Computed values

PBEsol gives SrTiO3 crystallized in a perovskite lattice ((111) film clamped to the lattice of BaSnO3, space group Cc, pseudocubic axes a ≤ b ≤ c) (remark: not checked against measurements; omits the quantum motion that keeps real SrTiO3 non-polar) a mean Ti polar displacement ⟨u_a⟩ of 0.179 Å, a mean Ti polar displacement along the b axis of 0.147 Å and a c component of the average Ti polar displacement of 0.147 Å.